DFT results

alpha-quartz GeO₂, nitrogen dopant on an oxygen site, charge 0, spin 1/2, about C1 symmetry, nucleus: Ge with 3 O at 1.74 to 1.75 Å and 1 N at 1.82 Å, 1.82 Å from the atom with the most spin, mean of 2 alike | DFT-HSE06 | quadrupole coupling eQVzz/h of ⁷³Ge 17.6 MHz | field-gradient asymmetry η 0.51 | net spin on the atom (in its Voronoi cell) 0.002 electrons | net s spin on the atom (in its PAW sphere) -0.007 electrons | net p spin on the atom (in its PAW sphere) -0.011 electrons | net d spin on the atom (in its PAW sphere) 0.009 electrons